Calculated properties

interstitial O near the orthorhombic Hf₀.₅Zr₀.₅O₂(100)/amorphous SiO₂ interface, 3.0 Å into the orthorhombic Hf0.5Zr0.5O2 from interface 2, bonded to 1 Hf + 2 Zr at charge +1, bonded to 1 Hf + 2 Zr at charge -2
functional: HSE06
remark: one site in one model; a metastable level; the defect moves or rebonds away from this site; its depth differs with its charge; this method missed its lab check
transition level above valence band of orthorhombic Hf0.5Zr0.5O2 (0/-1): 3.06 eV
transition level below conduction band of orthorhombic Hf0.5Zr0.5O2 (0/-1): 2.51 eV
transition level above valence band of amorphous SiO2 (0/-1): 3.45 eV
transition level below conduction band of amorphous SiO2 (0/-1): 4.03 eV
transition level above valence band of orthorhombic Hf0.5Zr0.5O2 (-1/-2): 1.76 eV
transition level below conduction band of orthorhombic Hf0.5Zr0.5O2 (-1/-2): 3.80 eV